Calculations on trigonal TaMo2N3 (space group No. 162) with r²SCAN yield an a of 4.977 Å and a lattice parameter c of 5.727 Å.
With r²SCAN, we obtain for the Zn_Tl defect in trigonal YbPdTl (space group No. 157) (1 of 9 replaced) an a of 7.692 Å, a lattice parameter c of 3.869 Å, an avg. dopant–NN distance (4 neighbors) of 2.694 Å and a relative variation of the volume per atom of -1.417 %.
With r²SCAN, we obtain for orthorhombic Nb3MoRu (space group No. 63) an atomic volume of 16.6 A^3/atom.
Calculations on the Ge_P defect in monoclinic ordered CdSiP0.5As1.5 (space group No. 5) (1 of 4 replaced) with HSE06 (remark: doubtful: it includes the strain energy of another functional's geometry) yield a substitution energy of 1.57 eV.
Calculations on HfZrSn (space group Pnma) with optB88-vdW (remark: doubtful: it includes the strain energy of another functional's geometry) yield a formation energy of -0.32 eV atom⁻¹.
Calculations on Ga5P4Sb (space group I-4) with HSE06 yield a computed min. direct gap of 2.257 eV.
Calculations on triclinic ordered Mg0.25Hg0.25Zn0.5Te0.5Se0.5 (space group No. 1) with r²SCAN yield an atomic volume of 28.2 A^3/atom.
With SCAN+rVV10, we obtain for a sheet of tetragonal SiSe2 (space group No. 115) (3-layer-thick film) an electron band mass of 0.25 mₑ.
With PET-OMAD-S+D3(BJ) (machine-learned potential), we obtain for SrV2O6 (space group C2/m) a G_H of 49.63 GPa, a VRH-averaged elastic modulus E of 125.8 GPa, a Poisson's ratio (Voigt–Reuss–Hill average) of 0.268, a polycrystalline longitudinal sound velocity of 6.092 km s⁻¹, a polycrystalline transverse sound velocity of 3.431 km s⁻¹ and a Θ_D (elastic) of 489.7 K.
With GGA-PBEsol, we obtain for Pd4Ag5 (space group I4/mmm) a formation energy of -0.04 eV atom⁻¹.
With r²SCAN+rVV10+SOC, we obtain for the Br_Cl⁰ defect in a sheet of ZrBrCl (36-atom host supercell) (remark: doubtful) an electron affinity of 3.09 eV.
Calculations on the Si_N defect (next to 2 C) in monoclinic FeC6N6H8O2 (space group No. 12) (1 of 12 replaced) with HISS yield a computed energy gap between occupied and unoccupied states of 2.116 eV, a total spin magnetic moment of the cell of 7 Bohr magnetons and a maximum spin magnetic moment on a single atom of 3.633 Bohr magnetons.
With MACE-MPA-0 (machine-learned potential), we obtain for orthorhombic Nb5Sn (space group No. 65) a G_H of 50.53 GPa, a VRH-averaged elastic modulus E of 138.5 GPa, a Poisson's ratio (Voigt–Reuss–Hill average) of 0.371, a polycrystalline longitudinal sound velocity of 5.338 km s⁻¹, a polycrystalline transverse sound velocity of 2.420 km s⁻¹ and a Θ_D (elastic) of 306.0 K.
Calculations on a sheet of kermesite (Sb2OS2) (1 ML) with vdW-DF3-opt2 yield a valence band maximum below the vacuum level of 5.50 eV.
With GGA-PBEsol, we obtain for the (11-20) surface of rhombohedral ordered In0.25Ga0.75P0.25As0.75 (space group No. 160) (6.1 Å thin film) a valence band maximum below the vacuum level of 5.07 eV.
With r²SCAN, we obtain for Ca2FeSbO6 (space group P21/c) (remark: not the ground state) a maximum spin magnetic moment on a single atom of 4.070 Bohr magnetons.
Calculations on the (010) surface of orthorhombic GaAl2As2Sb (space group No. 44) (18.5 Å thin film) with PET-OMat-S (machine-learned potential) yield a surface formation energy of 0.71 J/m2.
Calculations on tetragonal Fr2PoCl4Br2 (space group No. 139) with HSE12 yield a computed band gap of 4.13 eV.
With GAM, we obtain for TaRuGe (space group P-6m2) a formation energy of -0.45 eV atom⁻¹.
With HSE06, we obtain for the Au_Zn⁰ defect in tetragonal Zr2AuZn (space group No. 123) (32 atoms per supercell, pure elements as reference) (remark: doubtful: it includes the strain energy of another functional's geometry) an energy of formation of -0.30 eV.
With GGA-PBEsol, we obtain for the V_Ga⁰ defect in hexagonal Mg3Pd2AuGa3 (space group No. 189) (27 atoms per supercell, pure elements as reference) (remark: doubtful) an energy of formation of 1.27 eV.
With r²SCAN, we obtain for trigonal Ca3Pd9B2Ge (space group No. 147) an a of 5.806 Å and a lattice parameter c of 8.739 Å.
With r²SCAN+rVV10, we obtain for the Ir_In defect in rhombohedral In2O3 (1 of 12 replaced) a computed energy gap between occupied and unoccupied states of 0.000 eV.
With optB88-vdW, we obtain for the (11-20) surface of rhombohedral WCo (space group No. 166) (4.0 Å thin film) a computed band gap of 0.00 eV.
With DD-RSH-CAM, we obtain for monoclinic Ga2TeSe4 (space group No. 12) a computed band gap of 1.86 eV.
With LDA, we obtain for a sheet of NbW4S5Se5 (remark: doubtful) a WF of 5.78 eV.
Calculations on the V_Hf⁰ defect (next to 6 Hf, 2 Ir and 6 Zn) in orthorhombic Hf4IrZn3 (space group No. 47) (32-atom host supercell) with HISS yield a D(E) averaged from about 0.4 eV below to about 0.4 eV above E_F of 0.323 states/eV per atom.
With GGA-PBEsol, we obtain for the (010) surface of orthorhombic ScAsTe (space group No. 62) (5.8 Å thin film) a surface formation energy of 1.07 J/m2.
With HSE06, we obtain for the O_i⁰ defect in tetragonal V5B2Ge (space group No. 140) (32 atoms per supercell, pure elements as reference) (remark: doubtful: it includes the strain energy of another functional's geometry) an energy of formation of -2.49 eV.
Calculations on cubic Cs2TlRuF6 (space group No. 225) with GGA-PBEsol yield a computed band gap of 0.00 eV.
Calculations on the Y_Ca defect in cubic CaLaAuCu (space group No. 216) (1 of 8 replaced) with vdW-DF3-opt1 yield a D(E) averaged from about 0.4 eV below to about 0.4 eV above E_F of 0.671 states/eV per atom.
Calculations on S substituting for Te (next to 1 Ge and 2 Sb) in a sheet of GeSbTe3 (16.7% S) with GGA-PBEsol yield a D(E) averaged from about 0.4 eV below to about 0.4 eV above E_F of 0.465 states/eV per atom.